Calculated properties

We ran PBEsol on Sr2Zr3O8 (space group C2/m) and found that its orientationally averaged effective hole mass (harmonic average) is 2.186 m_e, its arithmetic mean of the Voigt and Reuss shear moduli is 48.30 GPa, its Young's modulus (Voigt–Reuss–Hill average) is 127.0 GPa, its Hill-averaged Poisson ratio is 0.315 and its isotropic aggregate VP is 6.057 km/s.
We ran TASK on CNNaO (space group R3m, No. 160) ((0001) plane strained biaxially by -1.2%) and found that its orientationally averaged effective hole mass (harmonic average) is 2.732 m_e.
We ran r2SCAN+D3(BJ) on C10H9BrClNO2 (space group P21, No. 4) (at a pressure of 4 GPa) and found that its orientationally averaged effective hole mass (harmonic average) is 2.828 m_e.
When Cs2Mg2Zn6As3P3 (space group Fmm2) (Fmm2 order with 57% unlike pairs) is calculated with r2SCAN, the orientationally averaged effective hole mass (harmonic average) is 0.362 m_e and the energy relative to the C2 ordering with 73% unlike pairs is -5.120 meV atom⁻¹.
We ran LDA on Al2GeSe (space group I-42d, No. 122) (-2.4% (001) biaxial strain, out-of-plane dimension fixed) and found that its orientationally averaged effective hole mass (harmonic average) is 0.468 m_e.
We ran mBJ on the barium strontium zirconium oxide BaSrZr2O6 (space group Amm2, No. 38) (+2% (100) biaxial strain, out-of-plane dimension fixed) (remark: doubtful: the result may have an error that comes from the set-up or the analysis) and found that its orientationally averaged effective hole mass (harmonic average) is 1.764 m_e.
When AlAs2In2P (space group P3m1, No. 156) (at a pressure of 3 GPa) is calculated with PBEsol, the orientationally averaged effective hole mass (harmonic average) is 0.135 m_e.
When C40H24S2 (space group P-1, No. 2) (at a pressure of 1 GPa) is calculated with rVV10 (remark: doubtful), the orientationally averaged effective hole mass (harmonic average) is 0.857 m_e.